First-principles data

compound & space group & case & theory & remark & result & expt. \\
\hline
tetragonal AcCuSb2 (101) & P4/nmm, No. 129 & - & r²SCAN+rVV10 & - & vacuum work function 4.2 eV & - \\
tetragonal Sr3P2O & P4/mbm, No. 127 & - & DFT (r2SCAN) & - & bulk elastic modulus 64 GPa & - \\
Ge5O(AsO4)6 & R-3 & - & hybrid DFT (HSE06) & - & calculated direct gap Eg^dir 4.87 eV; calculated electronic band gap Eg with SOC included 4.87 eV & - \\
RaS & Cmcm & - & HSE06+D3 & - & calculated direct gap Eg^dir 3.13 eV; calculated electronic band gap Eg with SOC included 2.96 eV; mass per unit volume 6.88 g/cm^3; formation energy ΔEcp relative to the most competing phases 90 meV per atom & RaS (Fm-3m): density = 6.03 g/cm³ \\
ZrCuGe & I4/mmm & - & DFT-PBEsol & - & net magnetization 0.0 Bohr magnetons per atom & - \\
trigonal Zn26SnTe27 & P3m1, No. 156 & - & hybrid DFT (HSE06) & - & calculated band gap Eg 1.3 eV & - \\
monoclinic TlTi6O4N4 & P21/m, No. 11 & - & DFT (r2SCAN) & - & cell volume per atom 12 Å^3/atom & - \\
trigonal Sc3Zr2PbB8Bi & P3m1, No. 156 & - & DFT (r2SCAN) & - & mass per unit volume 6.70 g/cm^3; cohesion energy 6.01 eV/atom; N(EF) 0.33 per eV per atom & - \\
SrSc18Hf5N24 & I4/mmm & - & DFT (r2SCAN) & - & cell volume per atom 12 Å^3/atom & - \\
rhombohedral ScHf2NbCo8 & R3m, No. 160 & - & DFT (r2SCAN) & - & mass per unit volume 9.96 g/cm^3; formation energy ΔEcp relative to the most competing phases 43 meV per atom; cohesion energy 5.29 eV/atom; N(EF) 0.70 per eV per atom & - \\
trigonal KSr2NF2 & P-3m1, No. 164 & - & DFT (r2SCAN) & - & bulk elastic modulus 51 GPa & - \\
MnB & Cmcm & - & DFT (r2SCAN) & - & E_f -0.5 eV/atom & MnB (Pnma): formation enthalpy = -75.3 kJ/mol (298 K) \\
monoclinic NaScHfSe4 & P21/m, No. 11 & - & DFT (r2SCAN) & - & modulus of rigidity (G) 17 GPa; Young's modulus of elasticity 44 GPa & - \\
trigonal InSb2Se3S3 & P-3m1, No. 164 & - & r²SCAN+rVV10 & - & cell volume per atom 26 Å^3/atom & - \\
trigonal Ni6Sc2O9 & P-31m, No. 162 & - & hybrid DFT (HSE06) & - & calculated direct gap Eg^dir 5.14 eV; mass per unit volume 5.73 g/cm^3; formation energy ΔEcp relative to the most competing phases 50 meV per atom & - \\
monoclinic Sr4Cu2ScInO6Se2 & P21/m, No. 11 & - & hybrid DFT (HSE06) & - & calculated electronic band gap Eg with SOC included 2.41 eV & - \\
Na3NbO4 & C2/m & - & DFT (r2SCAN) & - & bulk elastic modulus 75 GPa & - \\
orthorhombic MnNb17O18 & Pmmm, No. 47 & - & DFT (r2SCAN) & - & net magnetization 0.0 Bohr magnetons per atom & - \\
tetragonal Rb2CaMgF6 & P4/mbm, No. 127 & - & DFT (r2SCAN) & - & cell volume per atom 15 Å^3/atom & - \\
Cd4ZnS5 & P3m1 & - & r²SCAN+rVV10 & - & cell volume per atom 24 Å^3/atom & - \\
rhombohedral Sr4TaO6 & R-3c, No. 167 & - & DFT (r2SCAN) & - & net magnetization 0.0 Bohr magnetons per atom & - \\
monoclinic AgCu2O4 (100) & C2/m, No. 12 & sites: 1 & RPA, on RPBE's structures & relaxed again into space group Immm, with a volume 29% larger than its try's & F adsorption energy (RPA) 2.80 eV & - \\
triclinic Zr12O23 & P1, No. 1 & - & DFT (r2SCAN) & - & modulus of rigidity (G) 85 GPa; Young's modulus of elasticity 216 GPa & - \\
monoclinic Ca2MgScAlSiO8 (10-2) & P21/m, No. 11 & - & DFT (r2SCAN) & - & γ_surf 1.5 J m⁻² & - \\